GaAs (gallium monoarsenide) (F-43m), vacant As site at the coherent twin boundary lying on the (111) plane, rotational twin, +1 charge state, energy zero at its bulk site on the lower-energy side of the polar interface / PBEsol on rescaled r2SCAN geometries (VASP) (remark: not checked against measurements; uncertain by about 0.005 eV from the potential step across the fault) / E_seg (hexagonal stacking, 1.2 Å from the fault midplane toward the cation face) -0.047 eV / E_site (cubic stacking, 2.1 Å from the fault midplane toward the anion face) -0.052 eV
Ge (germanium) (Fd-3m), potassium interstitial at an intrinsic-type stacking fault with (111) fault plane, charge state +1, relative to its most stable bulk site / r2SCAN (VASP) (remark: not checked against measurements) / relative energy of the site adjacent to 6 germanium atoms at a distance of 1.6 Å from the middle of the fault -1.280 eV / relative energy of the site adjacent to 10 germanium atoms at a distance of 4.5 Å from the middle of the fault -0.015 eV / relative energy of the site adjacent to 10 germanium atoms at a distance of 5.3 Å from the middle of the fault -0.011 eV / relative energy of the site adjacent to 10 germanium atoms at a distance of 11.1 Å from the middle of the fault 0.001 eV
SiC (carborundum) (P63mc), substitutional Sb on the Si site at the (5,3) triple Shockley stacking fault on the (0001) plane, 4H polytype, Zhdanov notation read toward the Si face, charge state +1, relative to its bulk h site on the lower-energy side of the polar fault / HSE06 on r2SCAN geometries (VASP) (remark: not checked against measurements; uncertain by about 0.01 eV from the potential step across the fault) / E_site (cubic stacking, 0.9 Å from the fault midplane toward the anion face) 0.185 eV / E_seg (hexagonal stacking, 1.6 Å from the fault midplane toward the cation face) 0.197 eV / E_site (cubic stacking, 3.5 Å from the fault midplane toward the anion face) 0.113 eV
Si (elemental silicon) (Fd-3m), Zr substituting for Si at an intrinsic stacking fault (ISF) on (111), q = 0, with respect to the same defect in the bulk / PBEsol on rescaled r2SCAN geometries (VASP) (remark: not checked against measurements; a lower structure may be missing) / site energy at 0.4 Å from the fault center (hexagonal stacking) -0.554 eV / site energy at 2.8 Å from the fault center (hexagonal stacking) 0.286 eV / E_seg (cubic stacking, 3.6 Å from the fault midplane) -0.555 eV
GaP (gallium monophosphide) (F-43m), substitutional Sb solute on the P site at a coherent (111) twin boundary, rotation twin, charge state 0, relative to the same site in the bulk / PBEsol on rescaled r2SCAN geometries (VASP) (remark: not checked against measurements) / E_seg (hexagonal stacking, 1.2 Å from the fault midplane toward the cation face) -0.026 eV / E_site (cubic stacking, 2.0 Å from the fault midplane toward the anion face) -0.011 eV
Al (aluminium) (Fm-3m), substitutional Ca solute on the Al site at a coherent (111) twin boundary, relative to the bulk site / r2SCAN (VASP) (remark: not checked against measurements; the reference site may not be converged) / site energy at 0.0 Å from the fault center (hexagonal stacking) -0.051 eV / E_seg (cubic stacking, 2.3 Å from the fault midplane) -0.144 eV / E_seg (cubic stacking, 4.6 Å from the fault midplane) 0.050 eV / E_seg (cubic stacking, 6.9 Å from the fault midplane) 0.027 eV